{"compound": "clean (110) surface of tungsten", "system": "reaction Hf(NMe2)4 → Hf(NMe2)3* + NMe2* (Hf(NMe2)4 = tetrakis(dimethylamido)hafnium) at a full inhibitor layer of ethanol (bound by EtOH → C2H5O* + ½ H2; 6.7 per nm²), less one molecule per cell,, lateral cell area: 1.48 nm²", "method": "rev-vdW-DF2//r²SCAN+rVV10", "remark": "not checked against measurements; from a constrained structure, not a true saddle; the reference layer relaxed to a lower form", "transition-state energy relative to the separated reactants [eV]": 2.53, "ETS(inhibited) − ETS(uninhibited), each at its best site [eV]": 5.53}
{"compound": "bare Ru(0001)", "system": "reaction Ru(EtCp)2 → C14H17Ru* + H* (by C-H scission; Ru(EtCp)2 = bis(ethylcyclopentadienyl)ruthenium) at a full inhibitor layer of hexamethyldisilazane (bound by SiMe3(NHSiMe3) → Si2C6H18N* + ½ H2; 1.9 per nm²), 1.57 nm² cell", "method": "optB88-vdW//r²SCAN+rVV10", "remark": "not checked against measurements", "transition-state energy relative to the separated reactants [eV]": 0.43, "transition-state energy relative to the adsorbed state [eV]": 1.34, "ETS(inhibited) − ETS(uninhibited), each at its best site [eV]": 2.10, "reaction energy before product desorption, relative to the separated reactants [eV]": 0.04}
{"compound": "amorphous TiO2 with 4.1 OH per nm²", "system": "reaction O-[C3H9Si]* + Ru(EtCp)2 → O-Ru(EtCp)* + [C3H9Si]EtCp (Ru(EtCp)2 = bis(ethylcyclopentadienyl)ruthenium) at a full inhibitor layer of (dimethylamino)trimethylsilane (bound by SiMe3(NMe2) + H* → SiC3H9* + C2H7N; 3.4 per nm²), 1.46 nm² cell", "method": "optB88-vdW//r²SCAN+rVV10", "remark": "not checked against measurements; a higher saddle may lie on the way; one patch of a glass that a learned potential made", "transition-state energy relative to the separated reactants [eV]": 3.00, "transition-state energy relative to the adsorbed state [eV]": 3.97}
{"compound": "bare TiN(100)", "system": "reaction [C4H9S]* + Ru(chd)(CO)3 → [C4H9S]Ru(chd)(CO)2* + CO (Ru(chd)(CO)3 = tricarbonyl(1,3-cyclohexadiene)ruthenium) at a full inhibitor layer of butanethiol (bound by BuSH → C4H9S* + ½ H2; 5.6 per nm²), less one molecule per cell,, 1.78 nm² cell", "method": "rev-vdW-DF2//r²SCAN+rVV10", "remark": "not checked against measurements; a higher saddle may lie on the way; an unconfirmed saddle; the reference layer relaxed to a lower form", "transition-state energy relative to the separated reactants [eV]": 2.48, "transition-state energy relative to the adsorbed state [eV]": 2.92}
{"compound": "methylated a-SiO2 representing SiOCH, with surface densities of 2.8 nm⁻² for Si-CH3 and 1.4 nm⁻² for OH", "system": "reaction O-[C3H9Si]* + TiBr4 → O-TiBr3* + [C3H9Si]Br at a full inhibitor layer of (dimethylamino)trimethylsilane (bound by SiMe3(NMe2) + H* → SiC3H9* + C2H7N; 0.7 per nm²), lateral cell area: 1.45 nm²", "method": "HSE06-D3(BJ)//r²SCAN+rVV10", "remark": "not checked against measurements; one patch of a glass that a learned potential made; the slab may have a lower form", "transition-state energy relative to the separated reactants [eV]": 1.23, "transition-state energy relative to the adsorbed state [eV]": 1.98, "reaction energy before product desorption, relative to the separated reactants [eV]": -0.50, "net reaction energy with reactants and products at infinite separation [eV]": -0.13}
{"compound": "a-Al2O3 (7.2 OH/nm²)", "system": "reaction O-H* + HfCl4 → O-HfCl3* + HCl at a full inhibitor layer of bis(dimethylamino)dimethylsilane (bound by SiMe2(NMe2)2 + H* → SiC4H12N* + C2H7N; 1.8 per nm²), lateral cell area: 1.11 nm²", "method": "ωB97M-V//r²SCAN+rVV10", "remark": "not checked against measurements; a lower path may exist; from a constrained structure, not a true saddle; one patch of a glass that a learned potential made; the slab has a lower form; the top may be a constrained point on the way into the layer", "transition-state energy relative to the separated reactants [eV]": -0.39, "ETS(inhibited) − ETS(uninhibited), each at its best site [eV]": 1.53}
{"compound": "HfO2 glass", "system": "reaction Hf-O + H2O → Hf-OH + H-O of one molecule with one Hf-O bond, mean of representative bonds, n = 3", "method": "PBE0-D3(BJ) on r²SCAN+rVV10 geometries", "remark": "barely checked against measurements; a learned potential made the glass; probably about 0.2 eV too low, to judge by coupled cluster on molecules; the search is unsure in glasses with a metal; many such bonds gave no path; at some sites the attacked bond doesn't fully break; at some sites it includes a lasting rearrangement of the glass; at some sites a higher saddle may lie on the way", "ETS (vs. free gas + empty glass) [eV]": 2.06}
{"compound": "amorphous Si3N4 film surface with NH2 and NH site densities of 4.3 and 4.3 nm⁻², respectively", "system": "reaction N-H* + HfCp2Me2 → N-Hf(C5H5)2Me* + CH4 (HfCp2Me2 = bis(cyclopentadienyl)dimethylhafnium) at a full inhibitor layer of acetic acid (bound by AcOH + NH2* → C2H3O2* + NH3; 4.3 per nm²), less one molecule per cell,, lateral cell area: 1.16 nm²", "method": "ωB97M-V//r²SCAN+rVV10", "remark": "not checked against measurements; its edge-sharing tetrahedra may be unusually reactive; one patch of a glass that a learned potential made; the slab has a lower form", "transition-state energy relative to the separated reactants [eV]": 0.57, "transition-state energy relative to the adsorbed state [eV]": 1.62, "ETS(inhibited) − ETS(uninhibited), each at its best site [eV]": 0.43, "reaction energy before product desorption, relative to the separated reactants [eV]": -1.67, "net reaction energy with reactants and products at infinite separation [eV]": -1.49}
{"compound": "SiBCN (amorphous, 8 at% H, model formula Si28B24N54C8H10)", "system": "reaction B-N + H2 → B-H + H-N of one molecule with one B-N bond, at one 1.4 Å bond picked as typical, with the attacked B bonded to 2 N and 1 C, and the leaving N to 1 H, 1 B and 1 Si at angles of 120° and 123° to the bond", "method": "rev-vdW-DF2 on r²SCAN+rVV10 geometries", "remark": "barely checked against measurements; the glass is a bond-switching model; this glass's gap and easiest reactions may be those of defects; probably about 0.2 eV too low, to judge by coupled cluster on molecules; the attacked bond doesn't fully break", "ETS (vs. free gas + empty glass) [eV]": 1.91, "activation energy Ea from the lowest-energy pre-reaction state at the bond [eV]": 2.05}
{"compound": "clean (111) surface of copper", "system": "reaction HfCp(NMe2)3 → Hf(C5H5)(NMe2)2* + NMe2* (HfCp(NMe2)3 = (cyclopentadienyl)tris(dimethylamido)hafnium) at a full inhibitor layer of acetylacetone (enol) (bound by Hacac → C5H7O2* + ½ H2; 2.7 per nm²), less one molecule per cell,, lateral cell area: 1.48 nm²", "method": "optB88-vdW//r²SCAN+rVV10", "remark": "not checked against measurements; an unconfirmed saddle; the inhibitors move aside, over an unknown barrier", "transition-state energy relative to the separated reactants [eV]": 0.15, "transition-state energy relative to the adsorbed state [eV]": 1.46, "ETS(inhibited) − ETS(uninhibited), each at its best site [eV]": 0.55}
{"compound": "amorphous WO3 with 4.1 × 10¹⁴ OH/cm² (model of W native oxide)", "system": "reaction MoCl5 → MoCl4* + Cl* at a full inhibitor layer of butylphosphonic acid (bound by BuPO3H2 + OH* → PC4H10O3* + H2O; 1.4 per nm²), less one molecule per cell,, lateral cell area: 1.46 nm²", "method": "optB88-vdW//r²SCAN+rVV10", "remark": "not checked against measurements; an unconfirmed saddle; one patch of a glass that a learned potential made", "transition-state energy relative to the separated reactants [eV]": -1.00, "transition-state energy relative to the adsorbed state [eV]": 0.02, "ETS(inhibited) − ETS(uninhibited), each at its best site [eV]": -0.18}
{"compound": "bare (001) face of TiSi2 in the C54 structure (Strukturbericht notation)", "system": "reaction MoO2Cl2 → MoO2Cl* + Cl* at a full inhibitor layer of ethanol (bound by EtOH → C2H5O* + H*; 5.1 per nm²), lateral cell area: 1.57 nm²", "method": "r²SCAN+rVV10", "remark": "not checked against measurements; from a constrained structure, not a true saddle; the slab has a lower form; the top may be a constrained point on the way into the layer", "transition-state energy relative to the separated reactants [eV]": -0.26}
{"compound": "bare Mo(110)", "system": "reaction Mo(NtBu)2(NMe2)2 → Mo(NtBu)(NMe2)2* + NtBu* (Mo(NtBu)2(NMe2)2 = bis(tert-butylimido)bis(dimethylamido)molybdenum) at a full inhibitor layer of butanal (bound by butanal → C4H7O* + ½ H2; 5.9 per nm²), less one molecule per cell,, 1.54 nm² cell", "method": "rev-vdW-DF2//r²SCAN+rVV10", "remark": "not checked against measurements; a structure isn't fully relaxed; a surface atom is drawn up, over an unknown barrier; from a constrained structure, not a true saddle; its electronic state is in doubt", "transition-state energy relative to the separated reactants [eV]": 6.24, "transition-state energy relative to the adsorbed state [eV]": 6.87, "ETS(inhibited) − ETS(uninhibited), each at its best site [eV]": 10.44}